Computed values

TM predicts that Ti4MoN5 (I4/mmm) (remark: doubtful: it includes the strain energy of another functional's geometry) has a heat of formation of -1.51 eV per atom.
DFT (LDA) gives BiLi3Se4 (I4/mmm) (remark: doubtful: it includes the strain energy of another functional's geometry) a heat of formation of -0.69 eV per atom.
TM gives MoLi3O3F3 (R3) (remark: doubtful: it includes the strain energy of another functional's geometry) a heat of formation of -2.58 eV per atom.
DFT (LDA) gives V2Ru3 (I4/mmm) (remark: doubtful: it includes the strain energy of another functional's geometry) a heat of formation of -0.13 eV per atom.
DFT (r2SCAN) predicts that TaAs (Cmcm) has a heat of formation of -0.54 eV per atom.
DFT-PBEsol gives BeZn5Se2Te4 (P3m1) a heat of formation of -0.45 eV per atom.
PET-OMAD-S (machine-learned potential) gives HfHgCu2S3Se (Cm) a heat of formation of -0.61 eV per atom.
MACE-MPA-0 (machine-learned potential) predicts that Zn4Ag4Li (I4/mmm) has a heat of formation of -0.10 eV per atom.
DFT (r2SCAN) predicts that Al4CoNi2 (P4/mmm) has a heat of formation of -0.57 eV per atom.
DFT-PBEsol gives GaNiTi4N2 (P-6m2) a heat of formation of -1.22 eV per atom.
DFT-PBEsol predicts that BiLaPb2O6 (C2/m) has a heat of formation of -1.67 eV per atom.
DFT-PBEsol gives beta-CuCNS (R3m) a heat of formation of 0.17 eV per atom.